Simulation summary

PBEsol predicts that trigonal ZnCdTe<sub>2</sub> (P3m1) (+1.6% (0001) biaxial strain, out-of-plane dimension fixed) has a hole mass (harmonic mean over directions) of 0.184 m_e, an energy relative to the unstrained cell of 4.471 meV/atom and a mean in-plane stress, positive in tension of 1.521 GPa.

GLLB-SC gives tetragonal ZrSi<sub>5</sub>N<sub>8</sub> (I-4) (remark: doubtful) a hole mass (harmonic mean over directions) of 2.429 m_e.

PBE predicts that ZnSnO3 (C2/m) (+0.75% shear strain between [100] and [010]) (remark: doubtful) has a hole mass (harmonic mean over directions) of 3.040 m_e.

PBEsol gives tetragonal GaInO<sub>3</sub> (I4/mcm) a hole mass (harmonic mean over directions) of 1.498 m_e.

PBE predicts that cubic KCsTeCl<sub>6</sub> (F-43m) (+4.5% (111) biaxial strain, out-of-plane dimension fixed) has a hole mass (harmonic mean over directions) of 2.854 m_e, an energy relative to the unstrained cell of 3.167 meV/atom and a mean in-plane stress, positive in tension of 0.630 GPa.

LDA+U gives tetragonal SnHfSr<sub>2</sub>O<sub>6</sub> (I4/m) (remark: doubtful) a hole mass (harmonic mean over directions) of 2.463 m_e.

LDA predicts that orthorhombic Sn<sub>2</sub>Ca<sub>2</sub>SrBa (Pmn2<sub>1</sub>) (+5.4% shear deformation between [001] and [100]) (remark: doubtful: the gap is so narrow that the bands may be inverted) has a hole mass (harmonic mean over directions) of 0.411 m_e.

PBEsol gives monoclinic Zr<sub>3</sub>HfO<sub>8</sub> (C2/m) (pressurized to 4 GPa) (remark: doubtful) a hole mass (harmonic mean over directions) of 0.694 m_e.